[r2SCAN] intermetallic Ba₄Al₃Sn in No. 25: intraband plasma frequency = 1.71 eV, RMS Fermi velocity = 2.86 ×10⁵ m/s, interconnect figure of merit ρλ = 52.8 ×10⁻¹⁶ Ω m², min. plasma freq. = 0.79 eV, max. plasma freq. = 2.13 eV, ρ × λ (best axis) = 36.1 ×10⁻¹⁶ Ω m²